DFT results

Q: What does LAK give for Cu3TeS3Cl (space group R3m, no. 160) ((10-10) biaxial strain, ε = -0.8%) (remark: doubtful)?
A: The conduction-band effective mass is 0.41 m_0.

Q: What does PBE give for TiO2 (space group P42/nmc)?
A: The conduction-band effective mass is 0.72 m_0.
In experiments on TiO2 (anatase, I41/amd), the electron mass is 1 m_e (smallest effective mass, slightly oxygen-deficient).

Task: estimate the WC result for the lutetium yttrium oxide LuYO3 (space group P3m1, no. 156).
Answer: conduction-band effective mass 0.79 m_0

Task: estimate the mBJ result for the gallium aluminum indium nitride Ga3AlIn2N6 (space group P31m, no. 157) (uniaxial strain ∥ [1-100]: +3%, transverse dimensions constant).
Answer: conduction-band effective mass 0.21 m_0